DFT results

HSE run on Fe2O4Sr (Imma, #74) (remark: doubtful: two programs disagree under PBEsol) finished: average nearest-neighbor distance ⟨d_NN⟩ = 1.989 Å, length of lattice vector c = 8.884 Å
r²SCAN run on Hf2S (P6_3/mmc, #194), under +0.75% shear between [0001] and [11-20] finished: average nearest-neighbor distance ⟨d_NN⟩ = 2.620 Å, d_min(Hf–first shell) = 2.620 Å, largest Hf–ligand distance in the first coordination shell = 2.635 Å
r²SCAN run on Fe3PtZr8 (C222, #21), under +3.6% shear between [001] and [010] finished: average nearest-neighbor distance ⟨d_NN⟩ = 2.680 Å, d_min(Zr–first shell) = 2.617 Å, largest Zr–ligand distance in the first coordination shell = 2.849 Å
r2SCAN+D3(BJ) run on HfPtSe6Sn (P3m1, #156), keeping the HfSnPtS6 lattice finished: average nearest-neighbor distance ⟨d_NN⟩ = 2.579 Å, mean Se-site bond distance (CN = 3) = 2.579 Å
GGA-PBEsol run on Pt3V (I4/mmm, #139), keeping the VAg3 lattice finished: average nearest-neighbor distance ⟨d_NN⟩ = 2.843 Å, mean Pt-site bond distance (CN = 12) = 2.844 Å
rVV10 run on Co2Ga2Se5 (P-3m1, #164), keeping the Mn2Ga2Se5 lattice finished: average nearest-neighbor distance ⟨d_NN⟩ = 2.512 Å, mean Co-site bond distance (CN = 6) = 2.595 Å
r²SCAN run on Al3La2Ni4Si (P-4m2, #115), keeping the La2Pd4Al3Si lattice finished: average nearest-neighbor distance ⟨d_NN⟩ = 2.647 Å, d_avg (Ni site to first-shell neighbours) = 2.504 Å
r²SCAN run on BaPb5 (P6/mmm, #191), keeping the BaSn5 lattice finished: average nearest-neighbor distance ⟨d_NN⟩ = 3.263 Å, d_avg (Pb site to first-shell neighbours) = 3.309 Å
HSE06+D3 run on Br2ISn (C2/m, #12), -3% equibiaxial strain in (001), other strain components zero finished: average nearest-neighbor distance ⟨d_NN⟩ = 2.515 Å, d_min(Br–first shell) = 2.467 Å, largest Br–ligand distance in the first coordination shell = 2.467 Å
r²SCAN run on Ge4Pd4Pt3 (P3m1, #156), keeping the Pt3Ni4Ge4 lattice finished: average nearest-neighbor distance ⟨d_NN⟩ = 2.420 Å, d_avg (Pd site to first-shell neighbours) = 2.655 Å
r²SCAN run on GeSSr3 (Pm-3m, #221), keeping the Sr3SnS lattice finished: average nearest-neighbor distance ⟨d_NN⟩ = 3.054 Å, mean Ge-site bond distance (CN = 12) = 3.989 Å
r²SCAN run on CdHfMgO4 (Imma, #74), keeping the MgZnHfO4 lattice finished: average nearest-neighbor distance ⟨d_NN⟩ = 2.039 Å, mean Cd-site bond distance (CN = 4) = 2.104 Å